With PBEsol + Landauer transport, we obtain for asymmetric coincidence-site-lattice GB in bcc Mo, Σ = 75, 52.2°, (3 -4 0)/(2 -11 10), with C interstitial (rank 2 among 140 sites, lowest MLIP energy first, solute density 0.67 nm⁻²) (remark: the same calculation in r2SCAN missed its lab check on pure metals' clean boundaries) an impurity-induced excess boundary resistance (resistance × area) of 0.015 fΩ m², an areal resistance of 0.921 fΩ m², a mean electron reflection probability for incidence from the (3 -4 0) grain of 53.2 %, a mean electron reflection probability for incidence from the (2 -11 10) grain of 52.5 % and an area-normalised Landauer conductance, G/A of 0.5735 ×10¹⁵ S/m².